Simulation summary

optB86b-vdW gives MgCo6GaC2 (Fm-3m, no. 225) a density of states within about 0.4 eV of the Fermi energy of 0.884 states/eV per atom, a spin polarization near E_F of -11.55 % and a highest spin magnetic moment among all atomic sites of 0.191 μ_B.

rev-vdW-DF2 gives Ca2Pd6Sb3 (P31m, no. 157) a density of states within about 0.4 eV of the Fermi energy of 0.402 states/eV per atom.

r²SCAN+rVV10 gives Fe substituting for Ru (8-fold site) in V4Ru3Co (P4/mmm) (1 in 12) a density of states within about 0.4 eV of the Fermi energy of 0.971 states/eV per atom, a spin polarization near E_F of 44.05 %, a total spin magnetic moment of the cell of 16.61 μ_B and a highest spin magnetic moment among all atomic sites of 2.196 μ_B.

DFT-PBEsol gives a Zn atom occupying a Mo lattice site in rhombohedral MoB2 (1/8 substitution) a density of states within about 0.4 eV of the Fermi energy of 0.237 states/eV per atom.